Calculated properties

Formula	Symmetry	System	Method	Remark	Conduction band minimum below the vacuum level [eV]
monoclinic C1 Cl2 Eu2 N2(100) surface	C2/m, No. 12	thickness t = 9.4 Å	r²SCAN	-	1.31
rhombohedral MgI<sub>2</sub> (magnesium diiodide)	R-3m, No. 166	free-standing 2D crystal, 2-layer stack	rVV10	-	3.10
monoclinic C1 Ge1 Si2(100) surface	C2, No. 5	thickness t = 6.9 Å	rMS-RPBEl	-	4.33
YFBr2	-	neutral Br vacancy in a sheet, 36-atom cell	GGA-PBEsol	-	3.68
tetragonal Cr1 Cu2 Se4	P-42m, No. 111	free-standing 2D crystal, 2-layer stack	vdW-DF-cx	-	4.87
Fr2RbSb	P63/mmc	(0001) surface, 18.0 Å film	GGA-PBEsol	-	1.94
Fe1 O6 Sr2 Ta1	-	thin film exposing the (010) face, approx. thickness 11 Å, S instead of the outermost O	HISS	doubtful: the result may owe much to the strain of another method's geometry	6.16
tetragonal O4 Pb1 Zr1(110) surface	I4<sub>1</sub>/a, No. 88	thickness t = 7.4 Å	WC	-	5.12
tetragonal ordered MgS<sub>0.5</sub>Te<sub>0.5</sub>(110) surface	I-42d, No. 122	thickness t = 4.3 Å	HISS	-	2.76
SiTe (silicon monotelluride)	-	free-standing 2D crystal	HSE	-	3.70
monoclinic ordered Ga<sub>0.6</sub>Al<sub>0.4</sub>As<sub>0.8</sub>Sb<sub>0.2</sub>(010) surface	Cm, No. 8	thickness t = 8.2 Å	HSE12s	-	3.92
monoclinic Ge2 Si5(100) surface	C2/m, No. 12	15.7 Å film with H-terminated surfaces	DFT-LDA	-	3.95
monoclinic Pb1 S1 Se1 Sn1(010) surface	P2<sub>1</sub>/m, No. 11	thickness t = 6.3 Å	GGA-PBEsol	-	4.03
monoclinic ordered NaCl<sub>0.8</sub>Br<sub>0.2</sub>(010) surface	C2/m, No. 12	thickness t = 8.0 Å	r2SCAN+D3(BJ)	-	1.58
monoclinic ordered MoSe<sub>1.5</sub>Te<sub>0.5</sub>	C2/m, No. 12	free-standing 2D crystal, 2-layer stack	r2SCAN+D3(BJ)	-	3.73
monoclinic InBr<sub>3</sub> (indium tribromide)	C2/m, No. 12	free-standing 2D crystal, 3-layer stack	PBEsol+D3(BJ)	-	4.53
PdN2O6	-	sheet	PBEsol+SOC	-	5.46
BaSrNCl	R3m	(11-20) surface, 7.9 Å film	HSE12s	-	1.15
ordered GaP<sub>0.5</sub>As<sub>0.5</sub>	-	thin film exposing the (010) face, thickness ≈ 14 Å, indexed as {11-20} in the underlying hexagonal cell	DFT-LDA	-	4.55
monoclinic S1 Se1 Si1	P2<sub>1</sub>/c, No. 14	free-standing 2D crystal, 3-layer stack	HSE06+D3	doubtful: the cell may not be fully relaxed	2.97
LiInSi<sub>2</sub>O<sub>6</sub> pyroxene(001) surface	-	thickness t = 5.1 Å	mBEEF	-	4.64
rhombohedral Rb1 Sc1 Te2(11-20) surface	R-3m, No. 166	thickness t = 6.4 Å	DFT-LDA	-	3.36
LiZnCl3	-	neutral Cl vacancy (2-fold site) in a sheet, 40-atom cell	r2SCAN+rVV10	doubtful	4.93
tetragonal ordered Ga<sub>0.2</sub>Al<sub>0.8</sub>As<sub>0.4</sub>Sb<sub>0.6</sub>(100) surface	I-4m2, No. 119	thickness t = 8.4 Å	HISS	-	3.97
rhombohedral Bi1 In1 Te2(11-20) surface	R-3m, No. 166	thickness t = 4.5 Å	v2-sregTM	-	3.88
tetragonal Cl2 F2 Fr2 Hg1(100) surface	I4/mmm, No. 139	thickness t = 9.9 Å	r²SCAN	-	2.84
rhombohedral ordered Cd<sub>0.4</sub>Zn<sub>0.6</sub>S<sub>0.4</sub>Se<sub>0.6</sub>(11-20) surface	R3m, No. 160	thickness t = 4.0 Å	r²SCAN	-	3.45
orthorhombic ordered ZrS<sub>1.5</sub>Se<sub>0.5</sub>	Pmn2<sub>1</sub>, No. 31	free-standing 2D crystal, 2-layer stack	r2SCAN+D3(BJ)	doubtful	5.34
wurtzite cadmium(II) oxide(11-20) surface	-	thickness t = 3.6 Å	PBEsol+D3	-	4.82
monoclinic ordered ZnS<sub>0.25</sub>Se<sub>0.75</sub>(010) surface	Cm, No. 8	thickness t = 5.9 Å	BEEF-vdW	-	4.00
orthorhombic Ge1 Si2(001) surface	Pmna, No. 53	11.0 Å film with H-terminated surfaces	HSE	-	3.43
WTiO4	P21212	(100) surface, 4.6 Å film	r²SCAN	-	5.13